Simulation summary

Pt8Co7Fe (space group C2/m), Co-site Ru (Ru_Co) (site 4 of 4), 1 in 21
functional: DFT (PBEsol)
DOS within ~0.4 eV of EF: 1.143 states/eV per atom
spin polarisation of the electronic states near the Fermi level: -48.33 %
total spin magnetic moment of the cell: 54.17 μ_B
largest atomic spin magnetic moment: 2.987 μ_B

RuRhCoAl3 (space group P3m1), Si substituting for Al (next to 6 Al, 3 Co, 2 Rh and 3 Ru), 1 in 18
functional: DFT (PBEsol)
substitutional energy: -0.20 eV

In7As3Sb4 (space group Cm), neutral missing In atom (v_In) (site 6 of 7), 42-atom cell
functional: SCAN+rVV10
calculated HOMO-LUMO gap: 0.000 eV

ZnSrCl4 (space group I4_1/a)
functional: PBEsol+D3(BJ)
formation energy per atom: -2.08 eV per atom

Ir2RhSn4 (space group P1)
functional: BEEF-vdW
DOS within ~0.4 eV of EF: 0.544 states/eV per atom

GaWSrO5 (space group C2/c)
functional: HISS
DOS within ~0.4 eV of EF: 0.194 states/eV per atom

CdHg3Te4 (space group I-42m), neutral Hg vacancy (site 1 of 2), 32-atom cell
functional: r2SCAN meta-GGA
calculated HOMO-LUMO gap: 0.000 eV
calculated widest gap in the density of states around EF: 0.255 eV

CsIF (space group I4/mmm)
functional: SevenNet-l3i5+D3(BJ) (machine-learned potential)
formation energy per atom: -2.04 eV per atom

Mo3TiSe8 (space group Pmm2), Se-site As (As_Se) (site 3 of 4), 1 in 16
functional: GFN1-xTB (tight binding)
remark: doubtful: it relaxed to a cell whose proportions differ from the given one's by over 8%
DOS within ~0.4 eV of EF: 0.714 states/eV per atom

Cu2Ca3O4Br2 (space group I4/mmm)
functional: HSE12s
DOS within ~0.4 eV of EF: 0.113 states/eV per atom

ordered HfS1.6Se0.4, 2D sheet
functional: TASK
electron affinity (EA): 4.60 eV

SnNiCuAg (space group P2_1/m)
functional: HSE06 hybrid DFT
DOS within ~0.4 eV of EF: 0.266 states/eV per atom